DFT results

According to MACE-MPA-0 (machine-learned potential), RbZnAuTe2 [Cmme, no. 67] has an elastic Debye temperature of 82.97 K.

At the PET-OMat-S (machine-learned potential) level, InGa4P2N2Sb [Imm2, no. 44] shows an elastic Debye temperature of 348.5 K.

At the GGA-PBEsol level, ordered AlAs0.8Sb0.2 [Imm2, no. 44] shows an elastic Debye temperature of 355.3 K.

At the GGA-PBEsol level, In4GaAsSb4 [R3m, no. 160] shows an elastic Debye temperature of 208.6 K.

According to GGA-PBEsol, HfZr5O6 [P-62m] has an elastic Debye temperature of 565.1 K.

At the PET-OMat-S (machine-learned potential) level, Co3Tl2O8 [C2/m, no. 12] shows an elastic Debye temperature of 392.8 K.

According to SevenNet-l3i5 (machine-learned potential), ordered PtSe0.5S0.5 [P4/mmm, no. 123] has an elastic Debye temperature of 208.3 K.

At the PET-OMAD-S (machine-learned potential) level, Ta2NbSi2 [P4/mbm, no. 127] shows an elastic Debye temperature of 416.9 K.

According to HSE, Sr4SbAsBr2 [I-4m2, no. 119] has an elastic Debye temperature of 203.0 K.

According to SevenNet-0 (machine-learned potential), LaY5Ir2O14 [C2/m, no. 12] has an elastic Debye temperature of 431.4 K.

At the MACE-MPA-0 (machine-learned potential) level, BaCaSnP2 [Cmc2_1, no. 36] shows an elastic Debye temperature of 236.6 K.

At the GGA-PBEsol level, Nb2Mo2Co3 [P3m1, no. 156] shows an elastic Debye temperature of 522.9 K.

At the GAM level, scandium arsenate [Cmcm, no. 63] shows an elastic Debye temperature of 499.0 K.

At the PET-MAD-S 1.6 (machine-learned potential) level, ordered Cs0.5Rb0.5Hg [P-1, no. 2] shows an elastic Debye temperature of 87.28 K.

According to HSE, CaAuZn2Ga [Fmm2, no. 42] has an elastic Debye temperature of 188.5 K.

At the r²SCAN level, Mg2NiPdO6 [R3, no. 146] shows an elastic Debye temperature of 644.1 K.

At the PET-OMat-S (machine-learned potential) level, PbCdSn2Te4 [Pmmm, no. 47] shows an elastic Debye temperature of 174.9 K.

According to r²SCAN, La2AgAuSi2 [C2/m, no. 12] has an elastic Debye temperature of 281.6 K.

According to GGA-PBEsol, Pd4Au5 [Immm, no. 71] has an elastic Debye temperature of 225.8 K.

According to GGA-PBEsol, LaIrIn4 [Pmma] has an elastic Debye temperature of 241.8 K.

At the GGA-PBEsol level, NaLi2AgI4 [I-42m, no. 121] shows an elastic Debye temperature of 97.70 K.

According to GGA-PBEsol, ordered Hf0.5Ti0.5Ni [R-3m, no. 166] has an elastic Debye temperature of 320.1 K.

At the GGA-PBEsol level, YAu6Al [C2/m, no. 12] shows an elastic Debye temperature of 174.6 K.

At the PET-MAD-S 1.6 (machine-learned potential) level, Pd6Ag7Hg [C2, no. 5] shows an elastic Debye temperature of 239.9 K.

At the PET-OMat-S (machine-learned potential) level, SrCa3Au2Zn6 [Pm, no. 6] shows an elastic Debye temperature of 202.4 K.

At the GGA-PBEsol level, Pd2AuCu2 [C2/m, no. 12] shows an elastic Debye temperature of 266.8 K.

According to PET-OMat-S (machine-learned potential), CoMg3Zn5 [P-62m, no. 189] has an elastic Debye temperature of 320.4 K.

According to GGA-PBEsol, Na2InGaS4 [I-4, no. 82] has an elastic Debye temperature of 212.2 K.

At the r²SCAN level, SrAgO2 [C2/m] shows an elastic Debye temperature of 320.5 K.

According to GGA-PBEsol, Mg2ZnS2Se [Cmc21] has an elastic Debye temperature of 299.1 K.

According to PET-OMAD-S (machine-learned potential), Ga6NP4As [R3, no. 146] has an elastic Debye temperature of 400.0 K.

According to GGA-PBEsol, TlCdAsBr6 [P312, no. 149] has an elastic Debye temperature of 118.7 K.